Formula  System  Functional  Remark  Surface reaction barrier starting from the adsorbed state [eV]  Saddle-point energy relative to the isolated reactants [eV]
monoclinic ZrO₂(1̄11), hydroxylated (4.5 bridging OH per nm²)  reaction O-H* + Ru(EtCp)(dmpd) → O-Ru(dmpd)* + EtCpH (Ru(EtCp)(dmpd) = (2,4-dimethylpentadienyl)(ethylcyclopentadienyl)ruthenium), 1.33 nm² cell  rev-vdW-DF2//r²SCAN+rVV10  r2SCAN+rVV10 missed its lab check on barriers; crowded by its periodic images  1.67  0.82